Calculated properties

Calculations on a Zn atom (bonded to 4 O; 3.58 Å from the defect) at an O vacancy holding one H (charge +1; as H on metal; the missing O was bonded to 1 Ga and 2 Zn; nearest metals Ga at 1.9 Å, Zn at 2.1 Å, Zn at 2.2 Å, Zn at 3.0 Å and Ga at 3.0 Å) in a-InGaZnO4 (low density, 5.24 g/cc) with r2SCAN (remark: not checked against measurements; a learned potential made the glass; includes a lasting rearrangement of the glass; without the cell's charged background, about 0.2 eV higher per unit of positive charge; with the core hole its sign may differ) yield an initial-state contribution to the Zn 1s binding energy shift from the average over Zn atoms in the defect-free film of -0.08 eV and a Zn 1s BE shift (initial state only, same atom, defective minus pristine) of 0.07 eV.